CdZn3B in P6/mmm, at 6 GPa by PET-MAD-S 1.6 (machine-learned potential) -> atomic volume 14 Å³ per atom
PdZrP2 in P4/nmm, no. 129 by DFT (PBE) -> DOS within ~0.2 eV of E_F 0.531 states/eV per atom
WZ aluminum arsenide, -3% biaxial strain in the (10-10) plane, other dimensions held by AM05 -> min. optical phonon freq. at Γ (imag. as negative) 58.83 cm-1
Ca2CdZnSe4 in P4/mmm, no. 123 by r2SCAN+D4 (remark: doubtful) -> DOS within ~0.2 eV of E_F 0.069 states/eV per atom